{"compound": "Sr2CuO4", "space_group": "I4/mmm", "system": "-1.5% uniaxial strain along [001]", "method": "DFT-LDA", "remark": "doubtful", "density of states within about 0.2 eV of the Fermi energy [states/eV per atom]": 0.429}
{"compound": "NiSBr", "system": "sheet", "method": "DFT-LDA", "density of states within about 0.2 eV of the Fermi energy [states/eV per atom]": 0.618}